First-principles data

v2-sregTM run on Pd2Pt4Mg2B in No. 139, (101) face, d_slab = 13.9 Å finished: work function φ = 5.01 eV